Calculated properties

r2SCAN predicts that one N atom replacing one O atom in amorphous Ga-Zn oxide (Ga:Zn atomic ratio 1:5) (O site with d(O–Ga) = 1.81 Å and d(O–Zn) = 1.86, 1.92 Å in the defect-free cell) (remark: a learned potential made the glass; not checked against measurements, and a related check on crystals missed; a single hole may be bound too weakly; one site in one model; includes a lasting rearrangement of the glass) has an effective correlation energy U of 0.04 eV.

HSE06 predicts that interstitial oxygen in amorphous In2O3 (site hosting a peroxo group at defect charge 0, one O bound to two In (2.16, 2.22 Å) and the other to three In (2.11, 2.33, 2.53 Å)) (remark: a learned potential made the glass; not checked against measurements, and a related check on crystals missed; a single hole may be bound too weakly; one site in one model) has an effective correlation energy U of -0.73 eV.

TASK gives a germanium vacancy close to the interface between SiO2 and Si0.75Ge0.25(001) strained to the Si lattice constant (in the Si0.75Ge0.25, 2.1 Å away from interface 1, site bonded to 1 germanium and 3 silicon atoms) (remark: one site in one model; the defect moves or rebonds away from this site; includes a wider rearrangement of the stack; a lower state of another sort isn't counted; the same calculation in HSE06 missed its lab check) an effective correlation energy U (charge 0) of 0.38 eV and an effective correlation energy U (charge -1) of 0.42 eV.

HISS gives O vacancy close to the Ge(001)/GeO2 interface (0.1 Å from interface 2 in a-GeO2, coordinated by 2 Ge) (remark: one site in one model; the same calculation in HSE06 missed its lab check) an effective correlation energy U (charge -1) of -1.31 eV.

HISS predicts that an N vacancy near the interface of Si3N4 on the polar faces of Al0.25Ga0.75N (1.8 Å into the amorphous Si3N4 from interface 2, the N face, (000-1), of Al0.25Ga0.75N against Si3N4, at a site bonded to 3 Si) (remark: one site in one model; the same calculation in HSE06 missed its lab check) has an effective correlation energy U (charge +2) of 0.89 eV.

TASK predicts that interstitial H near the interface of amorphous Al2O3 on amorphous SiO2 (1.5 Å into the amorphous SiO2 from interface 2, bonded to 1 O at charge +1, bonded to 1 Al at charge -1) (remark: one site in one model; its depth differs with its charge; the same calculation in HSE06 missed its lab check) has an effective correlation energy U (charge 0) of -4.23 eV.

DD-PBE0 predicts that amorphous InGaZnO4 (quenching rate = 3 K/ps) containing one interstitial O2 molecule (at a site beside a void where it rests at charge 0 as a triplet O2 molecule, with O bonded to Zn at 2.25 Å, and O bonded to In at 2.52 Å) (remark: a learned potential made the glass; not checked against measurements, and a related check on crystals missed; one site in one model) has an effective correlation energy U of 0.53 eV.

r2SCAN predicts that O interstitial near the amorphous SiO2/amorphous InGaZnO4 interface (amorphous SiO2 layer, 1.6 Å away from interface 2, bonded to 2 oxygen when the charge is +2 and to 2 silicon when it is -2) (remark: one site in one model; the defect moves or rebonds away from this site; not converged with the cell's size; its depth differs with its charge; the same calculation in HSE06 missed its lab check) has an effective correlation energy U (charge 0) of 2.62 eV.

HSE06 gives N_O in amorphous In-Ga-Zn-O (In:Ga:Zn = 10:1:1) (where the host O had one 2.03 Å bond to Zn and three bonds to In of 2.13, 2.16 and 2.37 Å) (remark: a learned potential made the glass; not checked against measurements, and a related check on crystals missed; a single hole may be bound too weakly; one site in one model; includes a lasting rearrangement of the glass) an effective correlation energy U of -0.44 eV.

r2SCAN gives a Ge vacancy close to the interface of a Si0.75Ge0.25 epilayer pseudomorphically strained to Si(001) (in the Si0.75Ge0.25, 3.4 Å away from interface 1, site bonded to 2 germanium and 2 silicon atoms) (remark: one site in one model; includes a wider rearrangement of the stack; the same calculation in HSE06 missed its lab check) an effective correlation energy U (charge +1) of -0.11 eV, an effective correlation energy U (charge 0) of 0.61 eV and an effective correlation energy U (charge -1) of 0.19 eV.

HSE06 gives (O2)_i in a-InZnO (In:Zn = 1:5) (mean over sites next to voids) (remark: a learned potential made the glass; not checked against measurements, and a related check on crystals missed; the sites that gave a value needn't be typical) an effective correlation energy U of 0.65 eV.

HISS predicts that one N atom replacing one O atom in amorphous In-Zn oxide (In:Zn atomic ratio 1:1) (at an O site with original bond lengths of 1.97, 1.98 and 2.02 Å (Zn–O) and 2.21 Å (In–O)) (remark: a learned potential made the glass; not checked against measurements, and a related check on crystals missed; a single hole may be bound too weakly; one site in one model) has an effective correlation energy U of -0.27 eV.

DD-PBE0 gives (O2)_i in a-InGaO (In:Ga = 2:1) (site bordering a void, geometry at charge 0: spin-triplet O2, both O atoms without metal bonds) (remark: a learned potential made the glass; not checked against measurements, and a related check on crystals missed; one site in one model) an effective correlation energy U of 0.75 eV.

TASK predicts that a regular Hf atom (as a self-trapping site) near the interface of amorphous HfO2 on amorphous SiO2 (1.7 Å into the amorphous HfO2 from interface 1, at a site bonded to 6 O) (remark: one site in one model; the same calculation in HSE06 missed its lab check) has an effective correlation energy U (charge -1) of 0.22 eV.

HISS gives an O vacancy near the interface of a SiO2 layer on top of Si3N4 (4.1 Å from interface 2 in a-SiO2, coordinated by 2 Si) (remark: one site in one model; includes a wider rearrangement of the stack; not converged with the cell's size; the same calculation in HSE06 missed its lab check) an effective correlation energy U (charge -1) of 0.70 eV.

HSE06 gives oxygen interstitial (O_i) in amorphous In-Zn oxide with In:Zn = 1:3 (at a site where it rests at charge 0 as a peroxide ion, with O bonded to Zn at 1.94 Å, Zn at 2.08 Å, Zn at 2.15 Å, and O bonded to Zn at 1.99 Å, Zn at 2.14 Å, Zn at 2.29 Å) (remark: a learned potential made the glass; not checked against measurements, and a related check on crystals missed; a single hole may be bound too weakly; one site in one model; includes a lasting rearrangement of the glass; a lower form of another sort isn't counted) an effective correlation energy U of -1.53 eV.